- BaLaBiO4 (Imma): DFT (r2SCAN) calculated band gap 2.41 eV
- Sc4CTe2Se (No. 10): hybrid DFT (HSE06) calculated band gap 0.00 eV
- Al2VBr8 (No. 15): hybrid DFT (HSE06) calculated band gap 4.30 eV
- FrMn2O4 (No. 2): hybrid DFT (HSE06) calculated band gap 1.67 eV
- CuFeS4 (No. 10): hybrid DFT (HSE06) calculated band gap 0.00 eV
- Sr3Ir7Ga2 (R-3m): DFT (r2SCAN) calculated band gap 0.00 eV
- Fe5Ga3 (No. 65): DFT (r2SCAN) calculated band gap 0.00 eV
- Tl2PbPaBr8 (No. 10): r²SCAN+rVV10 calculated band gap 1.19 eV
- KVBr2F4 (No. 12): hybrid DFT (HSE06) calculated band gap 1.72 eV
- Sr2PdPtO6 (No. 148): hybrid DFT (HSE06) calculated band gap 1.26 eV
- Pu2TeCl2 (No. 166): hybrid DFT (HSE06) calculated band gap 0.53 eV
- LiSbSeS (Cc): hybrid DFT (HSE06) calculated band gap 0.31 eV